r²SCAN predicts that tetragonal Ca2HgNP (P4/mmm, no. 123) has an electronic DOS in a window of about ±0.2 eV centered on the Fermi energy of 0.173 states/eV per atom, a Hill shear modulus of 43.75 GPa, an aggregate Young's modulus Y (VRH) of 109.5 GPa, a C11 of 137.9 GPa, a C12 of 29.37 GPa and a C13 of 43.64 GPa.
PBEsol gives orthorhombic Ag3Al (Pmm2, no. 25) (keeping the Ag3In lattice) (remark: doubtful: the cells may differ in a second way, such as a distortion that only some of them made, so their differences needn't come from the stated change) an average band velocity magnitude at E_F of 9.319 10⁵ m/s, a direction-averaged ω_p of 7.569 eV and a (ρλ)_avg over directions of 10.15 10⁻¹⁶ Ω m².